DFT results

At the r2SCAN+rVV10 level, NH₄CuPO₄·H₂O (space group Pmn2₁) shows a conduction-band mass along the layers of 3.1 mₑ, a density-of-states mass of conduction electrons of 6.1 mₑ, an effective density of states in the conduction band at 300 K of 3.8e+20 cm⁻³, an energy separation to the next conduction band of the same spin of 0.00 eV, an energy distance to the bottom of the conduction band of opposite spin of 3.05 eV and a hole eff. mass of 2.0 mₑ.
According to r2SCAN+rVV10, AlGa₂Te₃ (space group C2/m) has a conduction-band mass along the layers of 0.38 mₑ, a density-of-states mass of conduction electrons of 1.1 mₑ, an effective density of states in the conduction band at 300 K of 2.9e+19 cm⁻³, a splitting between the lowest and second-lowest conduction bands of 0.16 eV, a hole eff. mass of 0.67 mₑ and an in-plane hole effective mass of 0.94 mₑ.
At the r2SCAN+rVV10 level, C₄H₂N₅NaO (space group P2₁/c) shows a conduction-band mass along the layers of 6.4 mₑ, a density-of-states mass of conduction electrons of 8.3 mₑ, an effective density of states in the conduction band at 300 K of 6e+20 cm⁻³, a splitting between the lowest and second-lowest conduction bands of 0.00 eV, a hole eff. mass of 44 mₑ and an in-plane hole effective mass of 32 mₑ.
At the r2SCAN+rVV10 level, FeGeOTe (space group Pbcm) shows a conduction-band mass along the layers of 1.5 mₑ, a density-of-states mass of conduction electrons of 3.6 mₑ, an effective density of states in the conduction band at 300 K of 1.7e+20 cm⁻³, an energy separation to the next conduction band of the same spin of 0.11 eV, a hole eff. mass of 0.25 mₑ and an in-plane hole effective mass of 0.18 mₑ.
According to r2SCAN+rVV10, MnS₄Ti (space group P2/m) has a conduction-band mass along the layers of 0.70 mₑ, a density-of-states mass of conduction electrons of 2.8 mₑ, an effective density of states in the conduction band at 300 K of 1.2e+20 cm⁻³, an energy separation to the next conduction band of the same spin of 0.03 eV, a hole eff. mass of 0.34 mₑ and an in-plane hole effective mass of 0.23 mₑ.
According to r2SCAN+rVV10, NpOCl2 (space group Immm) has a conduction-band mass along the layers of 8.2 mₑ, a density-of-states mass of conduction electrons of 15 mₑ, an effective density of states in the conduction band at 300 K of 1.5e+21 cm⁻³, an energy separation to the next conduction band of the same spin of 0.10 eV, a hole eff. mass of 16 mₑ and an in-plane hole effective mass of 18 mₑ.
At the r2SCAN+rVV10 level, NbIrSe4 (space group Pmn21) shows a conduction-band mass along the layers of 0.68 mₑ, a density-of-states mass of conduction electrons of 2.8 mₑ, an effective density of states in the conduction band at 300 K of 1.2e+20 cm⁻³, a splitting between the lowest and second-lowest conduction bands of 0.00 eV, a hole eff. mass of 1.6 mₑ and an in-plane hole effective mass of 1.8 mₑ.
According to r2SCAN+rVV10, HfS2Br2 (space group P-1) has a conduction-band mass along the layers of 4.7 mₑ, a density-of-states mass of conduction electrons of 6.1 mₑ, an effective density of states in the conduction band at 300 K of 3.8e+20 cm⁻³, a splitting between the lowest and second-lowest conduction bands of 0.64 eV, a hole eff. mass of 2.1 mₑ and an in-plane hole effective mass of 2.4 mₑ.
According to r2SCAN+rVV10, niobium oxytrifluoride (NbOF₃) (space group P1̄) has a conduction-band mass along the layers of 2.7 mₑ, a density-of-states mass of conduction electrons of 9.0 mₑ, an effective density of states in the conduction band at 300 K of 6.8e+20 cm⁻³, a splitting between the lowest and second-lowest conduction bands of 0.43 eV, a hole eff. mass of 14 mₑ and an in-plane hole effective mass of 9.6 mₑ.
At the r2SCAN+rVV10 level, InCmCl₆ (space group C2) shows a conduction-band mass along the layers of 1.5 mₑ, a density-of-states mass of conduction electrons of 1.2 mₑ, an effective density of states in the conduction band at 300 K of 3.2e+19 cm⁻³, an energy separation to the next conduction band of the same spin of 0.14 eV, an energy distance to the bottom of the conduction band of opposite spin of 0.01 eV and a hole eff. mass of 3.0 mₑ.
At the r2SCAN+rVV10 level, ZrSe2S (space group P21/m) shows a conduction-band mass along the layers of 0.35 mₑ, a density-of-states mass of conduction electrons of 0.71 mₑ, an effective density of states in the conduction band at 300 K of 1.5e+19 cm⁻³, a splitting between the lowest and second-lowest conduction bands of 0.27 eV, a hole eff. mass of 0.53 mₑ and an in-plane hole effective mass of 0.38 mₑ.
According to r2SCAN+rVV10, LaPrI6 (space group Amm2) has a conduction-band mass along the layers of 1.0 mₑ, a density-of-states mass of conduction electrons of 1.3 mₑ, an effective density of states in the conduction band at 300 K of 3.7e+19 cm⁻³, a splitting between the lowest and second-lowest conduction bands of 0.23 eV, a hole eff. mass of 0.74 mₑ and an in-plane hole effective mass of 0.57 mₑ.
According to r2SCAN+rVV10, IIrS (space group Pmmn) has a conduction-band mass along the layers of 0.27 mₑ, a density-of-states mass of conduction electrons of 3.1 mₑ, an effective density of states in the conduction band at 300 K of 1.4e+20 cm⁻³, a splitting between the lowest and second-lowest conduction bands of 0.00 eV, a hole eff. mass of 0.23 mₑ and an in-plane hole effective mass of 0.17 mₑ.
At the r2SCAN+rVV10 level, NaC6O2Br4 (space group P21/c) shows a conduction-band mass along the layers of 3.4 mₑ, a density-of-states mass of conduction electrons of 8.4 mₑ, an effective density of states in the conduction band at 300 K of 6.2e+20 cm⁻³, an energy separation to the next conduction band of the same spin of 0.00 eV, a hole eff. mass of 4.6 mₑ and an in-plane hole effective mass of 3.1 mₑ.
At the r2SCAN+rVV10 level, PtS₄Sn (space group C2/m) shows a conduction-band mass along the layers of 0.58 mₑ, a density-of-states mass of conduction electrons of 2.3 mₑ, an effective density of states in the conduction band at 300 K of 8.9e+19 cm⁻³, a splitting between the lowest and second-lowest conduction bands of 0.63 eV, a hole eff. mass of 0.79 mₑ and an in-plane hole effective mass of 1.1 mₑ.
According to r2SCAN+U+rVV10, CdCl₄Co (space group C2/m) has a conduction-band mass along the layers of 37 mₑ, a density-of-states mass of conduction electrons of 22 mₑ, an effective density of states in the conduction band at 300 K of 2.6e+21 cm⁻³, an energy separation to the next conduction band of the same spin of 0.62 eV, a hole eff. mass of 2.4 mₑ and an in-plane hole effective mass of 1.7 mₑ.